{"compound": "Ge dangling bond (backed by two Si and one Ge) with added OH near the interface of SiO2 on relaxed Si0.75Ge0.25(001)", "system": "0.9 Å into the Si0.75Ge0.25 from interface 1", "method": "r2SCAN", "remark": "one site in one model; this method missed its lab check", "O-H bond length (charge state 0) [Å]": 0.964, "harmonic O-H stretch wavenumber (charge state 0) [cm-1]": 3785, "anharmonic O-H stretch wavenumber (charge state 0) [cm-1]": 3613, "harmonic O-D stretch wavenumber (charge state 0) [cm-1]": 2755, "anharmonic O-D stretch wavenumber (charge state 0) [cm-1]": 2664}
{"compound": "regular Si-Si bond with added H and OH near the interface of SiO2 on Si(001)", "system": "0.2 Å into the amorphous SiO2 from interface 2", "method": "r2SCAN", "remark": "one site in one model; its depth differs with its charge; this method missed its lab check", "O-H bond length (charge state 0) [Å]": 0.960, "harmonic O-H stretch wavenumber (charge state 0) [cm-1]": 3841, "anharmonic O-H stretch wavenumber (charge state 0) [cm-1]": 3674, "harmonic O-D stretch wavenumber (charge state 0) [cm-1]": 2796, "anharmonic O-D stretch wavenumber (charge state 0) [cm-1]": 2707}